## AuSnSb2 [Cmmm], (100) face, 8.8 Å slab
vdW-DF3-opt2 results
computed band gap: 0.00 eV

## SrAl2Te4 [P4/nbm]
HSE06 results
computed band gap: 2.18 eV